First-principles data

## Co2AgAl4 (space group R3m), Fe replacing Co (3-fold site), 1 in every 8 substituted
DFT (PBEsol) results
density of states within about 0.4 eV of the Fermi energy: 0.659 states/eV per atom
spin polarisation near the Fermi level: -28.20 %
net spin magnetization integrated over the cell: 6.97 μB
maximum spin magnetic moment on a single atom: 2.519 μB

## Ba2AgIn3Sn4 (space group P-4m2)
hybrid DFT (HSE06) results
density of states within about 0.4 eV of the Fermi energy: 0.300 states/eV per atom

## NbMoWCrN2 (space group P4mm)
DFT (r2SCAN) results
density of states within about 0.4 eV of the Fermi energy: 0.394 states/eV per atom
spin polarisation near the Fermi level: 10.99 %
maximum spin magnetic moment on a single atom: 2.530 μB
formation energy referenced to the P4mm phases of NbMo2CrN2 and NbW2CrN2: -6.516 meV atom⁻¹

## Co3PtPd2 (space group P3m1)
SOGGA11 results
density of states within about 0.4 eV of the Fermi energy: 1.244 states/eV per atom
spin polarisation near the Fermi level: -61.44 %
maximum spin magnetic moment on a single atom: 1.967 μB

## rock salt ScS, Li replacing Sc, with 6.25% lithium
DFT (r2SCAN) results
density of states within about 0.4 eV of the Fermi energy: 0.490 states/eV per atom

## Ba2Au5Ag5 (space group Pmmm), Cs replacing Ba (next to 12 Ag and 6 Au), 1 in every 4 substituted
r2SCAN+SOC results
density of states within about 0.4 eV of the Fermi energy: 0.345 states/eV per atom

## TiCuAl6 (space group Cmmm), neutral Cu on the Ti site, 32 atoms/cell
BEEF-vdW results
density of states within about 0.4 eV of the Fermi energy: 0.395 states/eV per atom

## Ti5NbAl2C4 (space group P-3m1), Pb replacing Al, with 16.7% lead
DFT (r2SCAN) results
density of states within about 0.4 eV of the Fermi energy: 0.316 states/eV per atom